Computed values

r²SCAN predicts that Sr2ScF7 (P21/c) has a mean on-site force constant Φ$_{ii}$ of Sr of 126 N/m, a mean on-site force constant Φ$_{ii}$ of Sc of 300 N/m and a mean on-site force constant Φ$_{ii}$ of F of 99 N/m.

r²SCAN gives W$_{2}$AgYO$_{8}$ (P2/c, No. 13) a mean on-site force constant Φ$_{ii}$ of Ag of 73 N/m, a mean on-site force constant Φ$_{ii}$ of Y of 192 N/m, a mean on-site force constant Φ$_{ii}$ of W of 769 N/m and a mean on-site force constant Φ$_{ii}$ of O of 250 N/m.

r2SCAN+rVV10 gives chalcopyrite GaAgSe$_{2}$ a mean on-site force constant Φ$_{ii}$ of Ag of 51 N/m, a mean on-site force constant Φ$_{ii}$ of Ga of 154 N/m and a mean on-site force constant Φ$_{ii}$ of Se of 136 N/m.

r2SCAN+U predicts that BiNiO$_{5}$As (P$\bar{1}$, No. 2) has a mean on-site force constant Φ$_{ii}$ of Bi of 226 N/m, a mean on-site force constant Φ$_{ii}$ of Ni of 185 N/m, a mean on-site force constant Φ$_{ii}$ of As of 756 N/m and a mean on-site force constant Φ$_{ii}$ of O of 240 N/m.

r²SCAN gives PbLi$_{10}$Si$_{2}$O$_{10}$ (C2/m, No. 12) a mean on-site force constant Φ$_{ii}$ of Li of 83 N/m, a mean on-site force constant Φ$_{ii}$ of Pb of 180 N/m, a mean on-site force constant Φ$_{ii}$ of Si of 736 N/m and a mean on-site force constant Φ$_{ii}$ of O of 247 N/m.

r2SCAN+rVV10 predicts that FeTe (Cmme, No. 67) has a mean on-site force constant Φ$_{ii}$ of Fe of 120 N/m and a mean on-site force constant Φ$_{ii}$ of Te of 122 N/m.

r2SCAN+rVV10 gives CsTl2CdCl5 (I4/mcm) a mean on-site force constant Φ$_{ii}$ of Cs of 32 N/m, a mean on-site force constant Φ$_{ii}$ of Tl of 25 N/m, a mean on-site force constant Φ$_{ii}$ of Cd of 119 N/m and a mean on-site force constant Φ$_{ii}$ of Cl of 48 N/m.

r2SCAN+rVV10 predicts that CuGaI3Br (P1) has a mean on-site force constant Φ$_{ii}$ of Cu of 50 N/m, a mean on-site force constant Φ$_{ii}$ of Ga of 151 N/m, a mean on-site force constant Φ$_{ii}$ of I of 78 N/m and a mean on-site force constant Φ$_{ii}$ of Br of 74 N/m.

r2SCAN+rVV10 gives ThAc$_{3}$Cs$_{3}$Se$_{8}$ (R$\bar{3}$m, No. 166) a mean on-site force constant Φ$_{ii}$ of Cs of 27 N/m, a mean on-site force constant Φ$_{ii}$ of Ac of 114 N/m, a mean on-site force constant Φ$_{ii}$ of Th of 166 N/m and a mean on-site force constant Φ$_{ii}$ of Se of 73 N/m.

r2SCAN+rVV10 gives α-ThCl$_{4}$ a mean on-site force constant Φ$_{ii}$ of Th of 197 N/m and a mean on-site force constant Φ$_{ii}$ of Cl of 76 N/m.

r²SCAN predicts that cubic Rb$_{2}$GeF$_{6}$ has a mean on-site force constant Φ$_{ii}$ of Rb of 34 N/m, a mean on-site force constant Φ$_{ii}$ of Ge of 623 N/m and a mean on-site force constant Φ$_{ii}$ of F of 145 N/m.

r²SCAN predicts that Er3GaS6 (Cmc21) has a mean on-site force constant Φ$_{ii}$ of Er of 134 N/m, a mean on-site force constant Φ$_{ii}$ of Ga of 184 N/m and a mean on-site force constant Φ$_{ii}$ of S of 127 N/m.

r2SCAN+rVV10 gives PdKPS$_{4}$ (P4$_{2}$/mnm, No. 136) a mean on-site force constant Φ$_{ii}$ of K of 26 N/m, a mean on-site force constant Φ$_{ii}$ of Pd of 221 N/m, a mean on-site force constant Φ$_{ii}$ of P of 385 N/m and a mean on-site force constant Φ$_{ii}$ of S of 162 N/m.

r²SCAN predicts that gamma-BiB$_{3}$O$_{6}$ (P2$_{1}$/c, No. 14) has a mean on-site force constant Φ$_{ii}$ of Bi of 178 N/m, a mean on-site force constant Φ$_{ii}$ of B of 499 N/m and a mean on-site force constant Φ$_{ii}$ of O of 387 N/m.

r²SCAN predicts that Sc$_{2}$Pt$_{2}$O$_{7}$ (Fd$\bar{3}$m, No. 227) has a mean on-site force constant Φ$_{ii}$ of Pt of 731 N/m, a mean on-site force constant Φ$_{ii}$ of Sc of 159 N/m and a mean on-site force constant Φ$_{ii}$ of O of 264 N/m.

r2SCAN+rVV10 gives NbCu$_{2}$AgSe$_{4}$ (P$\bar{4}$2m, No. 111) a mean on-site force constant Φ$_{ii}$ of Ag of 68 N/m, a mean on-site force constant Φ$_{ii}$ of Cu of 89 N/m, a mean on-site force constant Φ$_{ii}$ of Nb of 333 N/m and a mean on-site force constant Φ$_{ii}$ of Se of 146 N/m.

r²SCAN gives V$_{2}$FeSe$_{4}$ (Cm, No. 8) a mean on-site force constant Φ$_{ii}$ of Fe of 94 N/m, a mean on-site force constant Φ$_{ii}$ of V of 126 N/m and a mean on-site force constant Φ$_{ii}$ of Se of 128 N/m.

r²SCAN predicts that Pt$_{2}$ZrMgSb$_{2}$ (I$\bar{4}$2d, No. 122) has a mean on-site force constant Φ$_{ii}$ of Mg of 74 N/m, a mean on-site force constant Φ$_{ii}$ of Zr of 206 N/m, a mean on-site force constant Φ$_{ii}$ of Pt of 151 N/m and a mean on-site force constant Φ$_{ii}$ of Sb of 161 N/m.

r²SCAN gives lanarkite (Pb$_{2}$O$_{5}$S) a mean on-site force constant Φ$_{ii}$ of Pb of 113 N/m, a mean on-site force constant Φ$_{ii}$ of S of 1152 N/m and a mean on-site force constant Φ$_{ii}$ of O of 287 N/m.

r2SCAN+U gives 2H-CoAgO$_{2}$ (P6$_{3}$/mmc, No. 194) a mean on-site force constant Φ$_{ii}$ of Ag of 158 N/m, a mean on-site force constant Φ$_{ii}$ of Co of 501 N/m and a mean on-site force constant Φ$_{ii}$ of O of 281 N/m.

r²SCAN gives Mn5Si3-type Y$_{5}$Si$_{3}$ a mean on-site force constant Φ$_{ii}$ of Y of 100 N/m and a mean on-site force constant Φ$_{ii}$ of Si of 95 N/m.

r²SCAN gives ZrLi$_{2}$N$_{2}$ (P$\bar{3}$m1, No. 164) a mean on-site force constant Φ$_{ii}$ of Li of 93 N/m, a mean on-site force constant Φ$_{ii}$ of Zr of 288 N/m and a mean on-site force constant Φ$_{ii}$ of N of 196 N/m.

r²SCAN predicts that MoZrGe (Pnma, No. 62) has a mean on-site force constant Φ$_{ii}$ of Zr of 176 N/m, a mean on-site force constant Φ$_{ii}$ of Mo of 219 N/m and a mean on-site force constant Φ$_{ii}$ of Ge of 202 N/m.

r²SCAN gives WDyO$_{4}$Cl (C2/m, No. 12) a mean on-site force constant Φ$_{ii}$ of Dy of 193 N/m, a mean on-site force constant Φ$_{ii}$ of W of 1066 N/m, a mean on-site force constant Φ$_{ii}$ of O of 284 N/m and a mean on-site force constant Φ$_{ii}$ of Cl of 69 N/m.